Simulation summary

Task: estimate the r²SCAN result for Zn8Ni4La (space group C2/m).
Answer: a 9.943 angstrom, length of lattice vector b 8.609 angstrom and lattice parameter c 4.997 angstrom

Q: What does r²SCAN give for rock salt NbC (space group Fm-3m)?
A: The a is 4.482 angstrom.
Measurements on it find a = 4.47 Å (fcc, 298 K).

Q: What does r²SCAN give for Fe11Si5 (space group Pm-3m)?
A: The a is 5.535 angstrom.

Q: What does r²SCAN give for a Ti_Mo center (8-fold site) in Mo3W2Ta4 (space group P-3m1) (1 in every 12 substituted)?
A: The a is 4.539 angstrom, the lattice parameter c is 8.389 angstrom, the average distance from the impurity site to the 8 nearest atoms is 2.808 angstrom and the relative variation of the volume per atom is 0.234 %.

Q: What does r²SCAN give for Fe7Ti (space group Im-3m) (remark: doubtful)?
A: The a is 5.768 angstrom.

Task: estimate the r²SCAN result for Y2CSe (space group R-3m).
Answer: a 3.770 angstrom, lattice parameter c 19.70 angstrom, ρ 5.522 g/cm^3, mean nearest-neighbor separation 2.644 angstrom and avg. distance from Y to its 3 NNs 2.551 angstrom

Q: What does HSE06 give for Al8Sc8SO23 (space group P1)?
A: The a is 7.219 angstrom, the length of lattice vector b is 7.262 angstrom and the lattice parameter c is 7.348 angstrom.

Task: estimate the PBEsol result for V substituting for Ti in TiCoPtAl (space group I-4m2) (1 in 8).
Answer: a 3.892 angstrom, lattice parameter c 7.037 angstrom, average distance from the impurity site to the 12 nearest atoms 2.646 angstrom and relative variation of the volume per atom -0.482 %